Calculated properties

Task: estimate the r²SCAN+rVV10 result for the reaction AlCl3(g) → AlCl2* + Cl* (dissociative adsorption; AlCl2 goes to the C atom and Cl to the Si atom) at two bonded surface atoms (bare Si and bare C) on otherwise H-covered 4H-SiC(11-20) (1.07 nm² cell) (remark: the saddle covers only a later part of the step; so low a frequency is only rough).
Answer: lower bound on the imaginary frequency of the transition state 66 cm^-1

Task: estimate the transition-state theory with Eckart tunneling on r²SCAN-D4//ωB97X-D3(BJ) result for the gas-phase conversion of RuOF₄ to RuOBrF₃ via protonolysis by HBr with release of HF (remark: the same calculation in ωB97M-V missed its lab check on rates; part of the path wasn't followed, so the barrier may be higher).
Answer: log₁₀ of the rate coefficient in cm³ molecule⁻¹ s⁻¹ at 100 °C in the high-pressure limit -16.6, log₁₀ of the rate coefficient in cm³ molecule⁻¹ s⁻¹ at 200 °C in the high-pressure limit -15.8, log₁₀ of the rate coefficient in cm³ molecule⁻¹ s⁻¹ at 300 °C in the high-pressure limit -15.3 and log₁₀ of the rate coefficient in cm³ molecule⁻¹ s⁻¹ at 400 °C in the high-pressure limit -14.9

Task: estimate the hybrid DFT (HSE06) result for Ta migration by the interstitial mechanism in cubic BAs [F-43m] (path: the lowest for long-range travel, charge 0) (remark: a rival form or path lies close; not checked against measurements).
Answer: activation volume for migration (positive when the barrier increases with pressure) 7.7 Å3, dE_m/dε for in-plane biaxial strain, (001) plane (ε > 0 in tension, min. over orientations) -137 meV/%, highest slope of migration energy vs. tensile biaxial strain in the (001) plane among hop orientations -89 meV/%, lower limit over orientations of the slope of hopping barrier versus tensile strain, uniaxial loading along [110] -207 meV/% and highest change in migration barrier per unit tensile strain over all orientations, uniaxial stress along [110] 115 meV/%

Q: What does DD-PBE0 on HSE06 geometries give for La on Hf's site next to Nb on Hf's site in monoclinic HfO2 [P21/c] (charge -1, spin 1/2, about C1 symmetry, nucleus: O with 1 Nb at 2.04 Å and 2 Hf at 2.07 to 2.12 Å, 2.04 Å from the atom with the most spin)?
A: The isotropic ¹⁷O hyperfine constant A_iso is 3.17 MHz, the axial component of the ¹⁷O hyperfine tensor, (A∥ − A_iso)/2 is -3.89 MHz and the spin-up minus spin-down electron count in the atom's Voronoi cell is 0.033 electrons.